## thermal ALD of Mo₅Si₃ on Si-terminated Mo₅Si₃(110) using MoCl₅ and then SiH₂Cl₂, doses: 10 Pa for 2 s then 100 Pa for 10 s, with 5 s purges
a mean-field microkinetic model on rev-vdW-DF2 (worse than guessing on published processes) results
remark: this model missed its lab check; some by-products' volatility is assumed; no growth of Mo5Si3; that may be false, as this functional puts deposition too far uphill
net per-cycle Mo growth at 100 °C: 0.00 atoms/nm²
net per-cycle Si growth at 100 °C: 0.00 atoms/nm²

## thermal atomic layer deposition of Mo₂N from Mo(CO)₆ followed by (CH₃)₂NNH₂ on the Mo/N-terminated (001) surface of β-Mo₂N, doses: 10 Pa for 2 s then 100 Pa for 10 s, with 5 s purges
a mean-field microkinetic model on RPBE//rev-vdW-DF2 (worse than guessing on published processes) results
remark: this model missed its lab check; the model lacks some of a nitride's states, so a lack of growth may be false; growth from the precursor alone may be false; the model has no sink for the precursor's carbon, so any that stays limits growth; saturation is unsure, as dense layers rebuild the surface; no growth of Mo2N, with solid C favoured; that may be false, as this functional puts deposition too far uphill; the precursor alone deposits more if its residues can form a compound
net per-cycle Mo growth at 200 °C: 0.00 atoms/nm²
net per-cycle N growth at 200 °C: 0.00 atoms/nm²
net per-cycle Mo growth at 300 °C: 0.00 atoms/nm²
net per-cycle N growth at 300 °C: 0.017 atoms/nm²
net per-cycle Mo growth at 400 °C: 0.00 atoms/nm²
net per-cycle N growth at 400 °C: 0.029 atoms/nm²

## thermal ALD of MoSi2 on Si-terminated hexagonal MoSi2(10-11) from MoBr4, then SiH4, doses: 10 Pa for 2 s then 100 Pa for 10 s, with 5 s purges
a mean-field microkinetic model on r²SCAN+rVV10//rev-vdW-DF2 (worse than guessing on published processes) results
remark: this model missed its lab check; growth from the precursor alone may be false; some by-products' volatility is assumed; saturation is unsure, as dense layers rebuild the surface; self-limited growth; the amount may depend on the film's assumed reach
net per-cycle Mo growth at 300 °C: 4.2 atoms/nm²
net per-cycle Si growth at 300 °C: 8.5 atoms/nm²

## thermal ALD of Mo on Mo(111) from MoCl5, then CH3OH, doses: 10 Pa for 2 s then 100 Pa for 10 s, with 5 s purges
a mean-field microkinetic model on RPBE//rev-vdW-DF2 (worse than guessing on published processes) results
remark: this model missed its lab check; saturation is unsure, as dense layers rebuild the surface; etching, with solid Mo2C favoured; that may be false, as this functional puts deposition too far uphill; not yet steady
net per-cycle Mo growth at 400 °C: -17 atoms/nm²